Computed values

HSE gives a N-for-Te substitution (N_{Te}) in Bi3SbTe6 (space group No. 166) (at the 6c lattice site of an ordered alloy, surrounded by 3 bismuth atoms averaging 3.07 Å from the site) a minimum N–Bi interatomic distance in charge state -1 of 2.23 Å and a Δr(N) from the lattice site, q = -1 of 1.00 Å.